Simulation summary

SrH2O2 in Pnma, potassium-on-strontium substitution, 1/8 substitution; r²SCAN; net spin magnetic moment per cell 1 μB; largest on-site spin moment 0.108 μB
Mg3Zn5S5Se3 in Pm, lithium-on-zinc substitution (site 4 of 5), 1/10 substitution; GGA-PBEsol (remark: doubtful); net spin magnetic moment per cell 0.090 μB; largest on-site spin moment 0.018 μB
Y7FeI12 in R-3, Sc substituting for Y (6-fold site), 1 in 14; r²SCAN; net spin magnetic moment per cell 2 μB; largest on-site spin moment 0.894 μB
tetragonal WO3 in P4/ncc, Li substituting for W, 1 in 8; BLYP (remark: doubtful: the moment doesn't fit the electron count, so bands are partly filled on this k-mesh); net spin magnetic moment per cell 2.495 μB; largest on-site spin moment 0.910 μB
chromium thiophosphate in C2/m, germanium-on-phosphorus substitution, 1/6 substitution; rVV10; net spin magnetic moment per cell 17 μB; largest on-site spin moment 2.700 μB
cadmium iodide, neutral vacant cadmium site in a sheet, 36-atom supercell; r²SCAN; net spin magnetic moment per cell 2 μB; largest on-site spin moment 0.174 μB
Cd3Zn4O7 in Cm, iron-on-zinc substitution (site 1 of 4), 1/12 substitution; GGA-PBEsol (remark: doubtful: the moment doesn't fit the electron count, so bands are partly filled on this k-mesh); net spin magnetic moment per cell 4.64 μB; largest on-site spin moment 3.557 μB
KSn2I5 in Fmmm, aluminum-on-tin substitution, 1/8 substitution; GGA-PBEsol; net spin magnetic moment per cell 1 μB; largest on-site spin moment 0.335 μB
chalcopyrite cadmium germanium arsenide, vanadium-on-germanium substitution, 1/8 substitution; r²SCAN; net spin magnetic moment per cell 1 μB; largest on-site spin moment 1.296 μB
rocksalt strontium oxide, silver-on-strontium substitution, 1/16 substitution; GGA-PBEsol (remark: doubtful); net spin magnetic moment per cell 0.998 μB; largest on-site spin moment 0.236 μB
cubic aluminum arsenide, lithium-on-aluminum substitution, 1/16 substitution; HSE (remark: doubtful); net spin magnetic moment per cell 0.250 μB; largest on-site spin moment 0.021 μB
Cs3PoSe in P-6, Sb substituting for Po (site 2 of 2), 1 in 6; TASK; net spin magnetic moment per cell 0.989 μB; largest on-site spin moment 0.305 μB
MgCdZn6S8 in P-42m, neutral Zn vacancy (site 1 of 3), 32-atom cell; LDA (remark: doubtful: the moment doesn't fit the electron count, so bands are partly filled on this k-mesh); net spin magnetic moment per cell 0.590 μB; largest on-site spin moment 0.081 μB
delafossite ScCuO2 in R-3m, Gd substituting for Sc, 1 in 7; mTASK; net spin magnetic moment per cell 7 μB; largest on-site spin moment 6.751 μB
LaSi2TaO8 in I-4, N substituting for O (site 2 of 2), 1 in 32; r²SCAN; net spin magnetic moment per cell 1 μB; largest on-site spin moment 0.536 μB
GaAl6P4As3 in R3m, neutral vacant aluminum site (site 3 of 6), 42-atom supercell; r2SCAN+D4; net spin magnetic moment per cell 3 μB; largest on-site spin moment 0.402 μB